Compound & Case & Method & Remark & Nitrogen 1s core-electron binding-energy shift relative to N bonded to 2 C and Hf in gaseous HfCp(NMe2)3, averaged over 3 such atoms [eV] \\
\hline
(-111)-oriented monoclinic HfO2 after surface hydroxylation (2.3 × 10¹⁴ terminal and 2.3 × 10¹⁴ bridging OH groups/cm²) & N atom (in C9H16HfN2; bonded to 2 C and Hf, and to Hf of the surface; N-C 1.48 Å, N-Hf 2.23 Å, N-surface Hf 2.44 Å) of the adsorbed product of the step O-Hf(C5H5)(NMe2)2* + O → O-Hf(C5H5)(NMe2)(NMeCH2)* + OH (earlier: HfCp(NMe2)3 binds at O-H and loses NMe2 as HNMe2), areal coverage of 0.76 per square nanometer & PBEsol ΔSCF on r2SCAN+rVV10 geometries & not checked against measurements; the product may have lower forms & 0.19 \\